First-principles data

compound, symmetry, system, functional, remark, result
zinc-blende GaAs, F-43m, "interstitial Pt (Pt_i), in the energetically most favorable arrangement on its migration route", r²SCAN, this method missed its lab check, "lowest principal value of the force dipole tensor at defect charge q = 0 (positive when it dilates the crystal) 7.8 eV; intermediate principal elastic dipole component, charge 0 (sign convention: positive = expansive) 7.8 eV; largest eigenvalue of the defect force-dipole tensor at charge 0 (positive when the defect expands the lattice) 8.1 eV"
cubic BAs, -, "C-Be pair (C_As–Be_B), lowest-energy structure taken separately for each charge", DD-r2SCAN, not checked against measurements, "lowest principal value of the force dipole tensor at defect charge q = 0 (positive when it dilates the crystal) -12.9 eV; intermediate principal elastic dipole component, charge 0 (sign convention: positive = expansive) -6.6 eV; largest eigenvalue of the defect force-dipole tensor at charge 0 (positive when the defect expands the lattice) -6.6 eV"
wurtzite AlN, -, "Zr-Sc pair (Zr_Al–Sc_Al), lowest-energy structure taken separately for each charge", r²SCAN, not checked against measurements, "lowest of the three principal elastic dipole components, charge +1, Fermi level pinned to the VBM (positive = lattice dilation) 18.8 eV; intermediate principal value of the force dipole tensor (elastic dipole, positive for dilation of the crystal) in the +1 charge state, EF at the valence band top 20.8 eV; maximum eigenvalue of the elastic dipole tensor Pij for q = +1 and EF = E_VBM (positive = expansive) 21.6 eV"
alpha-quartz SiO2, P3221, "Sn on Si's site next to a vacancy of O, in its lowest form at each charge", DD-r2SCAN, not checked against measurements, "lowest principal value of the force dipole tensor at defect charge q = 0 (positive when it dilates the crystal) -4.8 eV; intermediate principal elastic dipole component, charge 0 (sign convention: positive = expansive) 2.8 eV; largest eigenvalue of the defect force-dipole tensor at charge 0 (positive when the defect expands the lattice) 4.4 eV"
zinc-blende GaP, -, "vacancy-Te pair (Vac_P–Te_P), lowest-energy structure taken separately for each charge", r²SCAN, not checked against measurements, "lowest of the three principal elastic dipole components, charge +2, Fermi level pinned to the VBM (positive = lattice dilation) 0.2 eV; intermediate principal value of the force dipole tensor (elastic dipole, positive for dilation of the crystal) in the +2 charge state, EF at the valence band top 9.4 eV; maximum eigenvalue of the elastic dipole tensor Pij for q = +2 and EF = E_VBM (positive = expansive) 10.2 eV"
4H-SiC, P6_3mc, "Si-O pair (Si_C–O_C), lowest-energy structure taken separately for each charge", HSE, not checked against measurements, "lowest of the three principal elastic dipole components, charge +2, Fermi level pinned to the VBM (positive = lattice dilation) 11.5 eV; intermediate principal value of the force dipole tensor (elastic dipole, positive for dilation of the crystal) in the +2 charge state, EF at the valence band top 22.8 eV; maximum eigenvalue of the elastic dipole tensor Pij for q = +2 and EF = E_VBM (positive = expansive) 30.7 eV"
monoclinic HfO2, P21/c, "Nb on Hf's site next to interstitial O, in its lowest form at each charge", HSE, the supercell may bias an open shell's anisotropy; not checked against measurements, "lowest of the three principal elastic dipole components, charge -2, Fermi level pinned to the VBM (positive = lattice dilation) -3.0 eV; intermediate principal value of the force dipole tensor (elastic dipole, positive for dilation of the crystal) in the -2 charge state, EF at the valence band top 0.7 eV; maximum eigenvalue of the elastic dipole tensor Pij for q = -2 and EF = E_VBM (positive = expansive) 6.5 eV"
α-GaN, -, "Mn-Cd pair (Mn_Ga–Cd_Ga), lowest-energy structure taken separately for each charge", r²SCAN, not checked against measurements, "lowest principal value of the force dipole tensor at defect charge q = 0 (positive when it dilates the crystal) 6.6 eV; intermediate principal elastic dipole component, charge 0 (sign convention: positive = expansive) 7.7 eV; largest eigenvalue of the defect force-dipole tensor at charge 0 (positive when the defect expands the lattice) 13.3 eV"
rutile SnO2, P42/mnm, "Pd on Sn's site, in its lowest form at each charge", DD-r2SCAN, not checked against measurements, "lowest principal value of the force dipole tensor at defect charge q = 0 (positive when it dilates the crystal) -7.3 eV; intermediate principal elastic dipole component, charge 0 (sign convention: positive = expansive) -6.7 eV; largest eigenvalue of the defect force-dipole tensor at charge 0 (positive when the defect expands the lattice) -5.5 eV"
beta-Ga2O3, C2/m, "Zn-Be pair (Zn_Ga–Be_Ga), lowest-energy structure taken separately for each charge", HSE, the supercell may bias an open shell's anisotropy; not checked against measurements, "lowest of the three principal elastic dipole components, charge -1, Fermi level pinned to the VBM (positive = lattice dilation) -5.1 eV; intermediate principal value of the force dipole tensor (elastic dipole, positive for dilation of the crystal) in the -1 charge state, EF at the valence band top -4.4 eV; maximum eigenvalue of the elastic dipole tensor Pij for q = -1 and EF = E_VBM (positive = expansive) -1.4 eV"
Ge-I, -, "substitutional Cd (Cd_Ge), lowest-energy structure taken separately for each charge", r²SCAN, -, "lowest principal value of the force dipole tensor at defect charge q = 0 (positive when it dilates the crystal) 2.4 eV; intermediate principal elastic dipole component, charge 0 (sign convention: positive = expansive) 2.4 eV; largest eigenvalue of the defect force-dipole tensor at charge 0 (positive when the defect expands the lattice) 9.9 eV"
zinc-blende ZnS, -, "vacancy-Ti pair (Vac_Zn–Ti_Zn), in the energetically most favorable arrangement on its migration route", GGA-PBEsol, a rival form or path lies close; not checked against measurements, "lowest principal value of the force dipole tensor at defect charge q = 0 (positive when it dilates the crystal) -2.0 eV; intermediate principal elastic dipole component, charge 0 (sign convention: positive = expansive) -1.9 eV; largest eigenvalue of the defect force-dipole tensor at charge 0 (positive when the defect expands the lattice) -1.6 eV"
HfZrO4, Pc, "N on O's site next to N on O's site, an ordered alloy, in its lowest form at each charge", HSE, the supercell may bias an open shell's anisotropy; not checked against measurements, "lowest of the three principal elastic dipole components, charge +1, Fermi level pinned to the VBM (positive = lattice dilation) 1.9 eV; intermediate principal value of the force dipole tensor (elastic dipole, positive for dilation of the crystal) in the +1 charge state, EF at the valence band top 7.7 eV; maximum eigenvalue of the elastic dipole tensor Pij for q = +1 and EF = E_VBM (positive = expansive) 14.1 eV"
wurtzite ZnO, P63mc, "Al on Zn's site next to N on O's site, in its lowest form at each charge", HSEsol, the pair may not be bound; not checked against measurements, "lowest of the three principal elastic dipole components, charge +1, Fermi level pinned to the VBM (positive = lattice dilation) -3.6 eV; intermediate principal value of the force dipole tensor (elastic dipole, positive for dilation of the crystal) in the +1 charge state, EF at the valence band top 0.9 eV; maximum eigenvalue of the elastic dipole tensor Pij for q = +1 and EF = E_VBM (positive = expansive) 1.1 eV"
C-type Sc2O3, -, "interstitial La (La_i), in the energetically most favorable arrangement on its migration route", HSE, a rival form or path lies close; not checked against measurements, "lowest of the three principal elastic dipole components, charge +3, Fermi level pinned to the VBM (positive = lattice dilation) 21.6 eV; intermediate principal value of the force dipole tensor (elastic dipole, positive for dilation of the crystal) in the +3 charge state, EF at the valence band top 23.7 eV; maximum eigenvalue of the elastic dipole tensor Pij for q = +3 and EF = E_VBM (positive = expansive) 23.7 eV"
cubic Y2O3, Ia-3, "Ge on Y's site next to N on O's site, in its lowest form at each charge", DD-r2SCAN, the supercell may bias an open shell's anisotropy; not checked against measurements, "lowest of the three principal elastic dipole components, charge +1, Fermi level pinned to the VBM (positive = lattice dilation) -11.1 eV; intermediate principal value of the force dipole tensor (elastic dipole, positive for dilation of the crystal) in the +1 charge state, EF at the valence band top -8.2 eV; maximum eigenvalue of the elastic dipole tensor Pij for q = +1 and EF = E_VBM (positive = expansive) -5.4 eV"
quartz-type GeO2, -, "interstitial Sn (Sn_i), in the energetically most favorable arrangement on its migration route", GGA-PBEsol, not checked against measurements, "lowest of the three principal elastic dipole components, charge +2, Fermi level pinned to the VBM (positive = lattice dilation) 0.8 eV; intermediate principal value of the force dipole tensor (elastic dipole, positive for dilation of the crystal) in the +2 charge state, EF at the valence band top 5.4 eV; maximum eigenvalue of the elastic dipole tensor Pij for q = +2 and EF = E_VBM (positive = expansive) 12.1 eV"
bixbyite In2O3, Ia-3, "N-Mg pair (N_O–Mg_In), lowest-energy structure taken separately for each charge", DD-r2SCAN, the supercell may bias an open shell's anisotropy; not checked against measurements, "lowest of the three principal elastic dipole components, charge +2, Fermi level pinned to the VBM (positive = lattice dilation) 1.3 eV; intermediate principal value of the force dipole tensor (elastic dipole, positive for dilation of the crystal) in the +2 charge state, EF at the valence band top 5.2 eV; maximum eigenvalue of the elastic dipole tensor Pij for q = +2 and EF = E_VBM (positive = expansive) 7.9 eV"
HfSiO4, I41/amd, "N on O's site next to Si on Hf's site, in its lowest form at each charge", r²SCAN, the supercell may bias an open shell's anisotropy; not checked against measurements, "lowest principal value of the force dipole tensor at defect charge q = 0 (positive when it dilates the crystal) -22.2 eV; intermediate principal elastic dipole component, charge 0 (sign convention: positive = expansive) -17.2 eV; largest eigenvalue of the defect force-dipole tensor at charge 0 (positive when the defect expands the lattice) 2.3 eV"
wurtzite BeO, P63mc, "B on Be's site next to F on O's site, in its lowest form at each charge", r²SCAN, not checked against measurements, "lowest principal value of the force dipole tensor at defect charge q = 0 (positive when it dilates the crystal) -1.6 eV; intermediate principal elastic dipole component, charge 0 (sign convention: positive = expansive) 4.1 eV; largest eigenvalue of the defect force-dipole tensor at charge 0 (positive when the defect expands the lattice) 19.8 eV"
copper oxide (Cu2O), Pn-3m, "interstitial Ni (Ni_i), in the energetically most favorable arrangement on its migration route", HSE, a rival form or path lies close; not checked against measurements, "lowest principal value of the force dipole tensor at defect charge q = 0 (positive when it dilates the crystal) 1.2 eV; intermediate principal elastic dipole component, charge 0 (sign convention: positive = expansive) 3.9 eV; largest eigenvalue of the defect force-dipole tensor at charge 0 (positive when the defect expands the lattice) 7.4 eV"
BN, F-43m, "vacancy-Be pair (Vac_N–Be_B), lowest-energy structure taken separately for each charge", DD-r2SCAN, not checked against measurements, "lowest of the three principal elastic dipole components, charge +1, Fermi level pinned to the VBM (positive = lattice dilation) 3.1 eV; intermediate principal value of the force dipole tensor (elastic dipole, positive for dilation of the crystal) in the +1 charge state, EF at the valence band top 11.5 eV; maximum eigenvalue of the elastic dipole tensor Pij for q = +1 and EF = E_VBM (positive = expansive) 11.5 eV"
rhombohedral LaAlO3, -, "Mg-F pair (Mg_Al–F_O), lowest-energy structure taken separately for each charge", r²SCAN, "rough, as the host's stress is far from linear; not checked against measurements", "lowest principal value of the force dipole tensor at defect charge q = 0 (positive when it dilates the crystal) 7.1 eV; intermediate principal elastic dipole component, charge 0 (sign convention: positive = expansive) 8.5 eV; largest eigenvalue of the defect force-dipole tensor at charge 0 (positive when the defect expands the lattice) 9.3 eV"
theta-Al2O3, -, "Si-Mg pair (Si_Al–Mg_Al), lowest-energy structure taken separately for each charge", HSE, the pair may not be bound; not checked against measurements, "lowest of the three principal elastic dipole components, charge -2, Fermi level pinned to the VBM (positive = lattice dilation) 4.1 eV; intermediate principal value of the force dipole tensor (elastic dipole, positive for dilation of the crystal) in the -2 charge state, EF at the valence band top 12.5 eV; maximum eigenvalue of the elastic dipole tensor Pij for q = -2 and EF = E_VBM (positive = expansive) 21.6 eV"